Computed values

At the r2SCAN level, orthorhombic Ac1 Sn5 (No. 71) shows a bulk modulus of 53 GPa.
According to HSE06+D3, Ge2Se3 (R-3m) has a calculated band gap of 0.00 eV. As measured, Ge2Se3 (amorphous) has an optical gap of 1.8 eV.
According to HSE06, triclinic Cs$_8$CaMg$_3$(SeO$_4$)$_8$·24H$_2$O (No. 2) has a calculated band gap of 6.16 eV.
At the r2SCAN level, monoclinic O32 Sc7 Tc1 V8 (No. 5) shows a shear modulus of 43 GPa and a Young's modulus of 117 GPa.